{"formula": "Mn₂Ge", "sg": "P4/nmm, no. 129", "xc": "DFT (r2SCAN)", "volume [Å³/atom]": 14.7}
{"formula": "ZnWMoO₄", "sg": "Ima2, no. 46", "xc": "r²SCAN+U", "volume [Å³/atom]": 11.9}
{"formula": "Rb₂CoO₃", "sg": "C2/m, no. 12", "xc": "r²SCAN+rVV10", "volume [Å³/atom]": 19.0}
{"formula": "KSn₂Cl₅", "sg": "P2₁/c, no. 14", "xc": "HSEsol", "volume [Å³/atom]": 27.8}